- Cu3Ag3Sn2 in P4mm, tetragonal, -3% biaxial strain in the (001) plane: r2SCAN density of states within about 0.2 eV of the Fermi level 0.258 states/eV per atom, energy relative to the unstrained cell 5.804 meV/atom, mean in-plane stress, positive in tension -2.055 GPa
- CoAuSi2As2 in R3m, rhombohedral: PBEsol density of states within about 0.2 eV of the Fermi level 0.587 states/eV per atom
- Zr4In2CN in P-3m1, trigonal, on the lattice of Ti4In2CN: r2SCAN density of states within about 0.2 eV of the Fermi level 0.325 states/eV per atom
- ordered Hf0.8Zr0.2C in I4/mmm, tetragonal, -1.5% biaxial strain in the (001) plane: PBE density of states within about 0.2 eV of the Fermi level 0.138 states/eV per atom, energy relative to the unstrained cell 10.67 meV/atom, mean in-plane stress, positive in tension -9.170 GPa
- Mg2Al5 in I4/mmm, tetragonal, +2.4% uniaxial strain along [110], other dimensions held: PBEsol density of states within about 0.2 eV of the Fermi level 0.393 states/eV per atom, energy relative to the unstrained cell 3.113 meV/atom, uniaxial stress, positive in tension 2.630 GPa
- Co3NiSi4 in R3, rhombohedral, +1.5% biaxial strain in the (0001) plane, other dimensions held: PBEsol density of states within about 0.2 eV of the Fermi level 0.397 states/eV per atom, energy relative to the unstrained cell 7.733 meV/atom, mean in-plane stress, positive in tension 7.593 GPa
- ZrHfCN in R3m: RPBE density of states within about 0.2 eV of the Fermi level 0.233 states/eV per atom, mean Fermi velocity 8.647 10⁵ m/s
- Hf2Nb3C5 in R-3m, rhombohedral: r2SCAN+rVV10 density of states within about 0.2 eV of the Fermi level 0.283 states/eV per atom
- NbTiSi4 in Amm2, orthorhombic: LDA density of states within about 0.2 eV of the Fermi level 0.419 states/eV per atom
- PdNiGe2 in Pmn2_1, orthorhombic, +0.5% uniaxial strain along [001]: PBE density of states within about 0.2 eV of the Fermi level 0.336 states/eV per atom, energy relative to the unstrained cell 0.136 meV/atom, uniaxial stress, positive in tension 0.478 GPa
- L12 TiAl3 in Pm-3m, cubic: PBE density of states within about 0.2 eV of the Fermi level 0.593 states/eV per atom, shear modulus (Hill average) 69.52 GPa, Young's modulus (Hill average) 171.2 GPa, elastic constant C11 186.5 GPa, elastic constant C12 66.11 GPa, elastic constant C44 76.52 GPa [observed: TiAl3 (tI8, I4/mmm): shear modulus 93 GPa (polycrystal, average of single-crystal constants); TiAl3 (I4/mmm): Young's modulus 215 GPa]
- Ag3Cu2In in P-6m2: PBE (remark: doubtful) density of states within about 0.2 eV of the Fermi level 0.251 states/eV per atom
- Cu2CdSnO4 in P-3m1, -0.8% biaxial strain in the (11-20) plane: PBE (remark: doubtful: the average over energy may be far from the value at the Fermi level itself, and can even change the other way) density of states within about 0.2 eV of the Fermi level 0.586 states/eV per atom
- BaMnSn2 in I4/mmm, tetragonal: r2SCAN density of states within about 0.2 eV of the Fermi level 0.807 states/eV per atom, largest spin moment on one atom 4.038 μB
- WN in P6_3mc, hexagonal: LDA density of states within about 0.2 eV of the Fermi level 0.696 states/eV per atom, mean Fermi velocity 3.912 10⁵ m/s
- NbMoC2 in Pmm2, orthorhombic: PBEsol density of states within about 0.2 eV of the Fermi level 0.624 states/eV per atom, mean Fermi velocity 3.647 10⁵ m/s
- AlBNSb in Cm, monoclinic: rev-vdW-DF2 density of states within about 0.2 eV of the Fermi level 0.306 states/eV per atom
- SnH in P4_2/mmc, tetragonal: PBEsol density of states within about 0.2 eV of the Fermi level 0.295 states/eV per atom, mean Fermi velocity 12.06 10⁵ m/s
- CrMnO4 in Cmmm, orthorhombic, -2.25% uniaxial strain along [100], other dimensions held: PBE density of states within about 0.2 eV of the Fermi level 0.296 states/eV per atom, spin polarisation near the Fermi level -63.18 %, largest spin moment on one atom 2.361 μB
- CaLaAl8 in Cmmm, orthorhombic: PBE+U density of states within about 0.2 eV of the Fermi level 0.475 states/eV per atom
- NiSiAs in F-43m, cubic: PBEsol density of states within about 0.2 eV of the Fermi level 0.584 states/eV per atom, mean Fermi velocity 5.801 10⁵ m/s
- Ba2FeSnO6 in P4/mmm, tetragonal: PBE (remark: doubtful) density of states within about 0.2 eV of the Fermi level 0.093 states/eV per atom, spin polarisation near the Fermi level 21.99 %
- ZrTiNbN3 in Imm2, -1.5% uniaxial strain along [100]: PBE density of states within about 0.2 eV of the Fermi level 0.409 states/eV per atom, energy relative to the unstrained cell 2.994 meV/atom, uniaxial stress, positive in tension -5.827 GPa
- SiC in Pmm2, orthorhombic, +2.4% biaxial strain in the (010) plane: r2SCAN density of states within about 0.2 eV of the Fermi level 0.136 states/eV per atom, mean in-plane stress, positive in tension 7.591 GPa